DFT results

Q: What does r2SCAN+rVV10 give for BaCaTe4 [P4/nbm]?
A: The magnetization M is 0.0 Bohr magnetons per atom.

Q: What does r²SCAN give for Cs2HfF6 [P-3m1]?
A: The magnetization M is 0.0 Bohr magnetons per atom.

Q: What does r2SCAN+rVV10 give for AgIn4AlSe8 [P2]?
A: The magnetization M is 0.0 Bohr magnetons per atom.

Q: What does r²SCAN give for Sr2CdAs2 [Cmc21]?
A: The magnetization M is 0.0 Bohr magnetons per atom.

Task: estimate the r²SCAN result for CdIn2SnN4 [I-42m].
Answer: magnetization M 0.0 Bohr magnetons per atom

Q: What does HSE give for Ag2GeTeO6 [R3]?
A: The magnetization M is 0.0 Bohr magnetons per atom.

Q: What does HSE give for PtVO4 [Cmmm]?
A: The magnetization M is 0.0 Bohr magnetons per atom.

Q: What does r²SCAN give for Y3Te4 [I4/mmm]?
A: The magnetization M is 0.0 Bohr magnetons per atom.